First-principles data

When a neutral Bi vacancy in Bi2Te3 [R-3m] (under +1% of biaxial strain in the (0001) plane, 35-atom cell, Bi-rich) is calculated with PBE+D3(BJ) (remark: doubtful), the formation energy is 2.36 eV. When neutral Li at an interstitial site (Li_i) in BN [Fmm2] (24-atom cell, N-rich) is calculated with DFT-LDA (remark: doubtful: it includes the strain energy of another functional's geometry), the formation energy is 1.29 eV. When a neutral B interstitial in TaAs [P-6m2] (36-atom cell, As-rich) is calculated with PET-OMAD-S (machine-learned potential), the formation energy is 2.04 eV. We ran r2SCAN meta-GGA on the neutral N self-interstitial (N_i) in ordered Ge1.5Si1.5N4 [R3] (28-atom cell, from the pure elements) (remark: doubtful: it includes the strain energy of another functional's geometry) and found that its formation energy is 3.70 eV.